First-principles data

DFT-r2SCAN predicts that AlGaTeSe4 (space group I-4) (remark: doubtful) has a mean electron mass of 0.30 m_e.
rVV10 gives diindium pentatelluride(II) (space group C2/c) a mean electron mass of 0.14 m_e.
r²SCAN+rVV10 predicts that NaTl2CrCl6 (space group P-3m1) has a mean electron mass of 1.72 m_e.
DFT-r2SCAN gives a 2D form of ZrBrCl (space group R3m) (1 layer) a mean electron mass of 0.93 m_e.
DFT-HSE06 gives Rb2ReI6 (space group Fm-3m) (remark: not the ground state) a mean electron mass of 1.05 m_e.
r²SCAN+D3(BJ)+SOC predicts that a 2D form of Hf3Zr2S4Se6 (space group Cm) (1 layer) (remark: doubtful) has a mean electron mass of 0.40 m_e.
DFT-HSE06 gives MgPbSSe (space group C2/m) (remark: doubtful) a mean electron mass of 0.30 m_e.
rVV10 predicts that SbAsTe3 (space group Pnma) has a mean electron mass of 0.10 m_e.